DFT results

potassium palladium hydride KPdH [Cmcm], (100) surface, 8.2 Å thin film
functional: hybrid DFT (HSE06)
calculated bandgap energy: 1.43 eV